formula	space group	case	theory	remark	result
(100)-oriented NiFe$_{2}$B surface	Pnma	7.9 Å film	PBEsol	-	density of states within about 0.2 eV of the Fermi level 0.879 states/eV per atom; spin polarisation near the Fermi level -40.05 %; largest spin moment on one atom 2.481 μB
(100)-oriented RhZnLaGe$_{2}$ surface	I$\bar{4}$m2	4.2 Å film	r2SCAN	doubtful	density of states within about 0.2 eV of the Fermi level 0.669 states/eV per atom
Zr2NbAu	P4/mmm	(110) surface, 9.7 Å film	r2SCAN	-	density of states within about 0.2 eV of the Fermi level 1.125 states/eV per atom
PtCo$_{2}$Si$_{2}$	-	(100) slab, about 13 Å thick (on the ordered crystal's own axes), with Ru for the outermost Co	HISS	-	density of states within about 0.2 eV of the Fermi level 0.411 states/eV per atom
Ag2AlTe3	Cc	(010) surface, 19.9 Å film	v2-sregTM	-	density of states within about 0.2 eV of the Fermi level 0.617 states/eV per atom
(100)-oriented Zn$_{5}$NiTi$_{2}$ surface	I4/mmm	3.8 Å film	HSE06	-	density of states within about 0.2 eV of the Fermi level 0.369 states/eV per atom; largest spin moment on one atom 1.217 μB
(11$\bar{2}$0)-oriented Sn$_{6}$Cu$_{5}$Co surface	R$\bar{3}$	10.6 Å film	r2SCAN	doubtful	density of states within about 0.2 eV of the Fermi level 0.603 states/eV per atom
VPd	P4/nmm	(100) surface, 18.3 Å film	PBEsol	-	density of states within about 0.2 eV of the Fermi level 1.115 states/eV per atom
(10$\bar{1}$0)-oriented ZnTi$_{6}$Te$_{2}$ surface	P$\bar{6}$2m	18.3 Å film	v2-sregTM	-	density of states within about 0.2 eV of the Fermi level 1.038 states/eV per atom
(100)-oriented PtRuHfSi$_{2}$ surface	I$\bar{4}$m2	3.9 Å film	WC	doubtful	density of states within about 0.2 eV of the Fermi level 0.413 states/eV per atom
In$_{3}$PtY$_{4}$	P4/mmm	-	r2SCAN	-	density of states within about 0.2 eV of the Fermi level 0.562 states/eV per atom
Ni2Si	P-62m	(10-10) surface, 16.6 Å film	PBEsol	-	density of states within about 0.2 eV of the Fermi level 0.488 states/eV per atom
Pd$_{4}$Cr	-	(001) slab, about 8 Å thick, with Ta for the outermost Cr	TM	-	density of states within about 0.2 eV of the Fermi level 0.810 states/eV per atom; spin polarisation near the Fermi level 4.92 %; largest spin moment on one atom 3.285 μB
(11$\bar{2}$0)-oriented WHfSi$_{2}$C$_{4}$ surface	P3m1	8.0 Å film	PBEsol	-	density of states within about 0.2 eV of the Fermi level 0.171 states/eV per atom
(10$\bar{1}$0)-oriented TiHfSi surface	P$\bar{6}$2m	18.0 Å film	PBEsol	-	density of states within about 0.2 eV of the Fermi level 0.763 states/eV per atom
Mg2Hf2Pt3	R-3m	(10-11) surface, 7.8 Å film	r2SCAN+D3(BJ)-ATM	-	density of states within about 0.2 eV of the Fermi level 0.432 states/eV per atom